{"compound": "Ir₂MgZn₆", "system": "film with its surfaces parallel to the (112̄0) planes, t_film ≈ 7 Å, surface ∥ parent {10-10}_hex, Cd replacing the outermost Zn", "method": "PBEsol", "mean NN distance [Å]": 2.626, "thickness between the outermost atoms [Å]": 6.846, "minimum distance d_min from a substitution site to any atom in the rest of the slab [Å]": 2.752}
{"compound": "(001)-oriented BiGaO₃ surface", "space_group": "P2₁/c, no. 14", "system": "15.1 Å thick film", "method": "HSE06", "mean NN distance [Å]": 1.931, "slab thickness between the outermost nuclei [Å]": 13.94, "shortest nearest-neighbor distance [Å]": 1.817}